Compound & Case & Theory & Remark & Result \\
\hline
AlMe3 adsorbed on bare CoSi2(111), ending in a Si-Co-Si trilayer & coverage 0.91 per nm², intact & rev-vdW-DF2 & not checked against measurements; counts from the monomer, though the vapour can be largely dimers; at best metastable, as a reacted form is lower in r2SCAN+rVV10 & electronic adsorption energy ΔE$_{ads}$, exothermic negative -0.64 eV \\
HfO$_{2}$:Zr in the polar orthorhombic phase at 75% cation substitution, the dopants filling adjacent (100) cation planes in turn & stress-free, Zr24Hf8O64 cell, single domain, axis 1 the long one and 3 along the polarization as counted from fluorite & r²SCAN+rVV10 & not checked against measurements & elastic tensor component C$_{44}$ 91 GPa; elastic tensor component C$_{55}$ 93 GPa; elastic tensor component C$_{66}$ 131 GPa \\